DFT results

Task: estimate the evGW@r2SCAN result for Zn2BeTe3 (No. 156).
Answer: calculated lowest direct band-gap energy E_dir 3.246 eV

Q: What does HSEsol give for InGa2Al3Sb6 (P3m1) (at 1 GPa)?
A: The calculated lowest direct band-gap energy E_dir is 0.852 eV.

Q: What does HSE06 hybrid DFT give for PbSrS2O8 (No. 164)?
A: The calculated lowest direct band-gap energy E_dir is 5.662 eV.

Task: estimate the TASK result for lead diselenide (No. 205) (+2.4% biaxial strain in the (111) plane, other dimensions held).
Answer: calculated lowest direct band-gap energy E_dir 1.421 eV